Computed values

Task: estimate the BEEF-vdW result for MoIrSi (Imma).
Answer: V/N 14.4 Å³/atom

Task: estimate the BEEF-vdW result for hafnium monosulfide (I4_1md) (ε_biax = -1% in the (001) plane).
Answer: V/N 17.0 Å³/atom

Q: What does r2SCAN+D3(BJ) give for CdLa2N2 (I4/mmm)?
A: The V/N is 19.4 Å³/atom.

Task: estimate the WC result for ZrIrP (F-43m).
Answer: V/N 17.9 Å³/atom